DFT results

SnGeBi4Te8 (space group P2/m) by r2SCAN+rVV10 => hole mass (harmonic mean over directions) 0.355 m_e
monoclinic Lu2O3 by PBEsol => calculated band gap 3.9 eV; vs lab value: Lu2O3 (cubic, Ia-3): band gap 5.8 eV
Nb by HSE06 => density of states within about 0.4 eV of the Fermi level 1.199 states/eV per atom
Ti2ZnN MAX phase by HISS => density of states within about 0.4 eV of the Fermi level 0.341 states/eV per atom
NiAl5 (space group P-3m1), (10-10) slab, 7.3 Å thick film by MACE-MPA-0 (machine-learned potential) => surface energy 1.0 J/m²
Na3LiMn2Br4Cl4 (space group Pm) by r2SCANh => magnetic moment 0.7 μB per atom
MgAuIn (space group F-43m), (110) slab, 11.4 Å thick film by LDA (remark: doubtful: it includes the strain energy of another functional's geometry) => surface energy 1.1 J/m²
MgZnAgF5 (space group Cmc21) by HSE06 => energy of mixing from Mg2AgF5 and Zn2AgF5 in the Cmcm structure -0.232 meV/atom
LaRu4B4 (space group P42/n), Ca atom occupying a La lattice site, 1 out of 4 by PBEsol => density of states within about 0.4 eV of the Fermi level 0.552 states/eV per atom
Sc2Pt2Ga, (100) film, about 8 Å thick (on the ordered crystal's own axes), with Sn for the outermost Ga by r²SCAN => density of states within about 0.2 eV of the Fermi level 0.534 states/eV per atom
SrCa4Au2 (space group P21/m), (001) slab, 8.1 Å thick film by PBEsol => density of states within about 0.2 eV of the Fermi level 0.690 states/eV per atom
InGa2NAs2 (space group P1) by PBEsol => volume 20 Å³ per atom